DFT results

YGe2 (Cmcm) by isotropic Eliashberg theory in PBEsol -> Tc (isotropic Migdal–Eliashberg) 2.4 K [expt.: YGe2 (phase not stated): superconducting temperature 3.8 K]
D023-ZrGa3 (I4/mmm) by isotropic Eliashberg theory in r2SCAN -> Tc (isotropic Migdal–Eliashberg) 0.0 K
CsCl-type MgRh by isotropic Eliashberg theory in PBEsol -> Tc (isotropic Migdal–Eliashberg) 0.0 K
CrB-type ThPt by isotropic Eliashberg theory in PBEsol -> Tc (isotropic Migdal–Eliashberg) 0.0 K [expt.: superconducting temperature 0.44 K (B_f)]
LuScS2 (P6_3/mmc) by isotropic Eliashberg theory in PBEsol -> Tc (isotropic Migdal–Eliashberg) 0.0 K
A15 Nb3Te by isotropic Eliashberg theory in r2SCAN -> Tc (isotropic Migdal–Eliashberg) 3.7 K [expt.: superconducting temperature 2.5 K (A15)]
Zr6IrPb2 (P-62m) by isotropic Eliashberg theory in PBEsol -> Tc (isotropic Migdal–Eliashberg) 3.4 K
Li3Ga2 (R-3m) by isotropic Eliashberg theory in r2SCAN -> Tc (isotropic Migdal–Eliashberg) 0.2 K
SrNiP (P-6m2) by isotropic Eliashberg theory in PBEsol -> Tc (isotropic Migdal–Eliashberg) 0.0 K
NaPtGa2 (Fm-3m) by isotropic Eliashberg theory in PBEsol -> Tc (isotropic Migdal–Eliashberg) 0.6 K
Rh2HgBi3 (Fmm2) by isotropic Eliashberg theory in PBEsol -> Tc (isotropic Migdal–Eliashberg) 0.4 K
LaLuMg2 (Fm-3m) by isotropic Eliashberg theory in PBEsol -> Tc (isotropic Migdal–Eliashberg) 0.2 K
L21 Cu2ZrIn by isotropic Eliashberg theory in PBEsol -> Tc (isotropic Migdal–Eliashberg) 0.0 K
Ti4Mo2ZnGe (P4/mmm) by isotropic Eliashberg theory in PBEsol -> Tc (isotropic Migdal–Eliashberg) 0.0 K
Li3AuH (Pm-3m) by isotropic Eliashberg theory in PBEsol -> Tc (isotropic Migdal–Eliashberg) 0.4 K
ThTe (Pm-3m) by isotropic Eliashberg theory in PBEsol -> Tc (isotropic Migdal–Eliashberg) 0.0 K
Li2AgSn (F-43m) by isotropic Eliashberg theory in PBEsol -> Tc (isotropic Migdal–Eliashberg) 0.0 K
fcc scandium(II) hydride by isotropic Eliashberg theory in PBEsol -> Tc (isotropic Migdal–Eliashberg) 0.0 K
anti-NiAs-type MoH by isotropic Eliashberg theory in PBEsol -> Tc (isotropic Migdal–Eliashberg) 1.8 K
LiCd (Pm-3m) by isotropic Eliashberg theory in PBEsol -> Tc (isotropic Migdal–Eliashberg) 0.4 K
La2Pd2Pb (P4/mbm) by isotropic Eliashberg theory in r2SCAN -> Tc (isotropic Migdal–Eliashberg) 0.3 K
Li2IrSn (F-43m) by isotropic Eliashberg theory in PBEsol -> Tc (isotropic Migdal–Eliashberg) 0.0 K
PtTeSe (P3m1) by isotropic Eliashberg theory in PBEsol -> Tc (isotropic Migdal–Eliashberg) 0.0 K
ScHf3C4 (Pm-3m) by isotropic Eliashberg theory in PBEsol -> Tc (isotropic Migdal–Eliashberg) 0.0 K